DFT results

With r2SCAN+rVV10, we obtain for titanium-doped ZrO2 in the polar Pca2_1 phase, Ti on 12.5% of cation sites ((001) film at +2% biaxial strain, one quasi-random Zr28Ti4O64 cell) (remark: the polar phase is strongly distorted) a mean Born dynamical charge of Ti of 5.42 e, a mean Born dynamical charge of Zr of 5.43 e and a mean Born dynamical charge of O of -2.71 e.
Calculations on monoclinic (P21/c) ZrO2 with Ti on 6.25% of the cation sites (clamped to the polar phase's (111) plane at +2% biaxial strain, in its own lowest orientation, one quasi-random Zr30Ti2O64 cell) with r2SCAN+rVV10 yield a mean Born dynamical charge of Ti of 5.22 e, a mean Born dynamical charge of Zr of 5.35 e and a mean Born dynamical charge of O of -2.67 e.